Calculated properties

compound; symmetry; method; magnetic moment [Bohr magnetons per atom]
Ru2FePb; Fm-3m; DFT-LDA; 1.02